Calculated properties

Compound & System & Theory & Mean bond length from Sr to the ligand's carboxyl O [Å] & Mean bond length from Sr to water [Å] & Number of hydrogen bonds donated to the outer waters & Number of hydrogen bonds accepted from the outer waters \\
\hline
[Sr(C2HO4)(H2O)6]+ in aqueous media & dodecahedral, singlet, ligand bound by 2 carboxyl O, protonated at carboxyl O; ligand, in any protonation state: oxalate & B3LYP-D4/C-PCM with 12 explicit outer waters & 2.643 & 2.647 & 11 & 5 \\